Simulation summary

Formula  Space group  Case  Functional  Result  measured
Ge1 Si2  No. 119  under uniaxial strain of +2% in the [001] direction, other dimensions fixed  PBE  minimum optical phonon frequency ω_min at the Γ point (imaginary modes negative) 100.3 cm-1  -
C2 Si1 Zr1  No. 156  -  PET-OMAD-S (machine-learned potential)  minimum optical phonon frequency ω_min at the Γ point (imaginary modes negative) 27.93 cm-1  -
PbC3O8  Cmmm  -  PBE  minimum optical phonon frequency ω_min at the Γ point (imaginary modes negative) -615.7 cm-1  -
cadmium sulfide CdS  No. 186  -  r²SCAN+D3(BJ)  minimum optical phonon frequency ω_min at the Γ point (imaginary modes negative) 24.81 cm-1; direction-averaged optical dielectric constant 5.460; orientationally averaged refractive index in the long-wavelength limit 2.337  CdS (wurtzite, P63mc): electronic permittivity 5.4, refractive index 2.529
Ge3 Si3 Sn2  No. 156  under 4 GPa  GFN1-xTB (tight binding)  minimum optical phonon frequency ω_min at the Γ point (imaginary modes negative) 12.94 cm-1  -
ZnO  F-43m  -4.5% biaxial strain in the (110) plane, other dimensions held  PET-OMat-S (machine-learned potential)  minimum optical phonon frequency ω_min at the Γ point (imaginary modes negative) 420.0 cm-1  -
B1 ScS  -  biaxial ε∥ = +1%, (001) plane  PBEsol  minimum optical phonon frequency ω_min at the Γ point (imaginary modes negative) 304.8 cm-1  -
intermetallic RhPtGa2  No. 123  -  SevenNet-l3i5 (machine-learned potential)  minimum optical phonon frequency ω_min at the Γ point (imaginary modes negative) 48.71 cm-1  -